compound & system & functional & remark & Si 2p core-level shift relative to the mean binding energy inside defect-free Si [eV] & initial-state Si 2p CLS vs. the mean line of the defect-free Si interior [eV] & screening contribution to the Si 2p binding-energy shift with respect to the average inside the silicon without the defect [eV] \\
\hline
SiO$_2$-covered Si(110) & Si atom (bonded to 1 H at 1.70 Å and 4 Si at 2.33 to 2.54 Å; bonded to the added H; 6.8 Å into the Si from the interface) at interstitial H (charge -1; 8.2 Å into the Si from the interface) in a stack & PBEsol ΔSCF on HSE06 geometries & atoms' shifts narrowly missed their lab check; one small model of the interface; the frozen core made Si's shifts 12% too large in test molecules & -0.41 & -0.44 & 0.03 \\